Calculated properties

When SrSnO3 perovskite ((001) layer biaxially strained by -3%, I4/mcm space group, pseudocubic a axis no longer than b) is calculated with DFT (LDA) (remark: the same calculation in r2SCAN+rVV10 missed its lab check; r2SCAN+rVV10 missed a lab check of how strain shifts anatase's soft mode), the soft-mode frequency along a is 141 cm-1, the soft-mode frequency along b is 141 cm-1, the soft-mode frequency along c is 260 cm-1, the soft-mode share of the ionic permittivity along a is 0.42, the soft-mode share of the ionic permittivity along b is 0.42 and the soft-mode share of the ionic permittivity along c is 0.87. When Ge-doped rutile TiO2 (1 Ge replacing Ti in 8 formula units) ((110)-oriented film, in-plane lattice fixed to that of RuO2, space group Cm (No. 8), axes as in undistorted rutile, chosen so that a ≤ b) is calculated with DFT (LDA) (remark: the same calculation in r2SCAN+rVV10 missed its lab check; for one orientation of the dopants; the cell is polar, so this may be a frozen ferroelectric's response; r2SCAN+rVV10 missed a lab check of how strain shifts anatase's soft mode; undoped rutile TiO2 comes out much too soft), the soft-mode frequency along a is 36 cm-1, the soft-mode frequency along b is 36 cm-1, the soft-mode frequency along c is 78 cm-1, the soft-mode share of the ionic permittivity along a is 0.15, the soft-mode share of the ionic permittivity along b is 0.15 and the soft-mode share of the ionic permittivity along c is 0.55. When rutile-phase TiO2 containing 2 Mg and 4 Ta in place of Ti atoms per 12 formula units (lowest arrangement found, stress-free, space group Cmmm, the ideal rutile cell's axes a ≤ b) is calculated with r²SCAN+rVV10 (remark: this method missed its lab check; undoped rutile TiO2 comes out much too soft), the soft-mode frequency along a is 67 cm-1, the soft-mode frequency along b is 67 cm-1, the soft-mode frequency along c is 109 cm-1, the soft-mode share of the ionic permittivity along a is 0.46, the soft-mode share of the ionic permittivity along b is 0.46 and the soft-mode share of the ionic permittivity along c is 0.63. When TiO2 in the rutile structure with Ga on 2 of the Ti sites and 1 O site left vacant in 8 formula units (lowest-energy ordering identified, epitaxial (001) film strained biaxially by +2%, P1, parent rutile axes with a ≤ b) is calculated with DFT-PBEsol (remark: the same calculation in r2SCAN+rVV10 missed its lab check; the cell is polar, so this may be a frozen ferroelectric's response; r2SCAN+rVV10 missed a lab check of how strain shifts anatase's soft mode; undoped rutile TiO2 comes out much too soft), the soft-mode frequency along a is 74 cm-1, the soft-mode frequency along b is 59 cm-1, the soft-mode frequency along c is 136 cm-1, the soft-mode share of the ionic permittivity along a is 0.44, the soft-mode share of the ionic permittivity along b is 0.46 and the soft-mode share of the ionic permittivity along c is 0.25. When perovskite SrTiO3 with 1 La for Sr and 1 Al for Ti in 4 formula units (lowest arrangement found, (110) film at +2% biaxial strain, space group P1, pseudocubic axes a ≤ b) is calculated with r²SCAN+rVV10 (remark: this method missed its lab check; functionals disagree on how polar it is; for one orientation of the dopants; the cell is polar, so this may be a frozen ferroelectric's response; r2SCAN+rVV10 missed a lab check of how strain shifts anatase's soft mode; omits the quantum motion that keeps real SrTiO3 non-polar), the soft-mode frequency along a is 77 cm-1, the soft-mode frequency along b is 68 cm-1, the soft-mode frequency along c is 112 cm-1, the soft-mode share of the ionic permittivity along a is 0.55, the soft-mode share of the ionic permittivity along b is 0.10 and the soft-mode share of the ionic permittivity along c is 0.66. When the 16-formula-unit anatase TiO2 cell containing 1 Pb_Ti and 1 oxygen vacancy (V_O) (most favorable arrangement found, cell and ions relaxed, space group Pm, axes referred to ideal anatase, a ≤ b) is calculated with r²SCAN+rVV10 (remark: this method missed its lab check; the cell is polar, so this may be a frozen ferroelectric's response), the soft-mode frequency along a is 258 cm-1, the soft-mode frequency along b is 41 cm-1, the soft-mode frequency along c is 311 cm-1, the soft-mode share of the ionic permittivity along a is 0.13, the soft-mode share of the ionic permittivity along b is 0.30 and the soft-mode share of the ionic permittivity along c is 0.10. When SrTiO3 perovskite (Cm phase, (110) film biaxially strained by 0%, pseudocubic setting with a ≤ b) is calculated with DFT (LDA) (remark: the same calculation in r2SCAN+rVV10 missed its lab check; functionals disagree on how polar it is; the cell is polar, so this may be a frozen ferroelectric's response; its symmetry isn't settled; r2SCAN+rVV10 missed a lab check of how strain shifts anatase's soft mode; omits the quantum motion that keeps real SrTiO3 non-polar), the soft-mode frequency along a is 15 cm-1, the soft-mode frequency along b is 15 cm-1, the soft-mode frequency along c is 15 cm-1, the soft-mode share of the ionic permittivity along a is 0.23, the soft-mode share of the ionic permittivity along b is 0.26 and the soft-mode share of the ionic permittivity along c is 1. When TiO2 anatase ((101) epilayer, biaxial strain +0.5%, SG C2/m, parent anatase axes) is calculated with DFT-PBEsol (remark: the same calculation in r2SCAN+rVV10 missed its lab check; r2SCAN+rVV10 missed a lab check of how strain shifts anatase's soft mode), the soft-mode frequency along a is 233 cm-1, the soft-mode frequency along b is 213 cm-1, the soft-mode frequency along c is 323 cm-1, the soft-mode share of the ionic permittivity along a is 0.81, the soft-mode share of the ionic permittivity along b is 0.86 and the soft-mode share of the ionic permittivity along c is 1. We ran r²SCAN+rVV10 on TiO2 in the rutile structure with Al on 2 of the Ti sites and 1 O site left vacant in 8 formula units (lowest-energy configuration found, (100) film under +1% biaxial strain, space group P1, ideal rutile axes) (remark: this method missed its lab check; r2SCAN+rVV10 missed a lab check of how strain shifts anatase's soft mode; undoped rutile TiO2 comes out much too soft) and found that its soft-mode frequency along a is 274 cm-1, its soft-mode frequency along b is 274 cm-1, its soft-mode frequency along c is 130 cm-1, its soft-mode share of the ionic permittivity along a is 0.19, its soft-mode share of the ionic permittivity along b is 0.23 and its soft-mode share of the ionic permittivity along c is 0.45. When Sn-doped rutile TiO2 (1 Sn replacing Ti in 8 formula units) ((101) epi layer, fully strained to MoO2, sp. gr. P1, a, b, c directions of the ideal rutile cell) is calculated with r²SCAN+rVV10 (remark: this method missed its lab check; for one orientation of the dopants; the cell is polar, so this may be a frozen ferroelectric's response; r2SCAN+rVV10 missed a lab check of how strain shifts anatase's soft mode; undoped rutile TiO2 comes out much too soft), the soft-mode frequency along a is 65 cm-1, the soft-mode frequency along b is 65 cm-1, the soft-mode frequency along c is 102 cm-1, the soft-mode share of the ionic permittivity along a is 0.35, the soft-mode share of the ionic permittivity along b is 0.27 and the soft-mode share of the ionic permittivity along c is 0.49. We ran r²SCAN+rVV10 on a superlattice of alternating (111) layers of perovskite SrTiO3 and CaHfO3 (2 and 2 cation planes in turn, stress-free, space group R3, pseudocubic axes a ≤ b ≤ c) (remark: this method missed its lab check; the cell is polar, so this may be a frozen ferroelectric's response; omits the quantum motion that keeps real SrTiO3 non-polar) and found that its soft-mode frequency along a is 201 cm-1, its soft-mode frequency along b is 187 cm-1, its soft-mode frequency along c is 201 cm-1, its soft-mode share of the ionic permittivity along a is 0.15, its soft-mode share of the ionic permittivity along b is 0.14 and its soft-mode share of the ionic permittivity along c is 0.10. We ran DFT (LDA) on rutile-phase TiO2 containing 1 Sc and 1 Sb in place of Ti atoms per 8 formula units (zero-stress geometry in C2/m, lowest-energy atomic arrangement found, directions of the perfect rutile cell, taking a ≤ b) (remark: the same calculation in r2SCAN+rVV10 missed its lab check; undoped rutile TiO2 comes out much too soft) and found that its soft-mode frequency along a is 117 cm-1, its soft-mode frequency along b is 117 cm-1, its soft-mode frequency along c is 88 cm-1, its soft-mode share of the ionic permittivity along a is 0.23, its soft-mode share of the ionic permittivity along b is 0.23 and its soft-mode share of the ionic permittivity along c is 0.79.